zirconium tantalum carbide ZrTaC2 (R-3m, No. 166) by DFT (r2SCAN) → 300 K lattice-scattering resistivity in the basal plane 18.52 μΩ·cm, phonon-limited resistivity along the c axis at 300 K 16.22 μΩ·cm, electron-phonon coupling strength λ 0.590, average distance an electron travels between collisions at 300 K 6.149 nm
lanthanum tantalum oxide LaTaO4 (Cmc21, No. 36) by DFT (PBEsol) → calculated Eg (direct) 3.456 eV
magnesium zinc mercury oxide MgZnHgO3 (P2/m, No. 10), under uniaxial strain of +2% in the [001] direction, other dimensions fixed by DFT (PBEsol) (remark: doubtful) → low-frequency dielectric constant 17.7
tungsten arsenide WAs2 (C2/m, No. 12), under uniaxial strain of +3% in the [010] direction, other dimensions fixed by PET-OMat-S (machine-learned potential) → strain energy 8.121 meV per atom, σ (uniaxial, tension positive) 4.776 GPa
SrIr5 intermetallic (P6/mmm, No. 191) by DFT (r2SCAN) → theoretical density 16.31 g/cm³, avg. NN distance rNN 2.714 Å, unit-cell parameter a 5.381 Å, cell parameter along the c axis 4.258 Å, mean first-shell distance at the Ir site 2.654 Å
CFO3RbSr (P-6m2, No. 187) by DFT (PBEsol) (remark: without LO-TO splitting) → top zone-centre optical mode 1432 1/cm
Pd4Zn2InSn intermetallic (P4/mmm, No. 123) by hybrid DFT (HSE06) → volume 16.0 Å³/atom
CoAuSn4 intermetallic (P4/mmm, No. 123) by DFT (r2SCAN) → min. optical phonon freq. at Γ (imag. as negative) 61.75 1/cm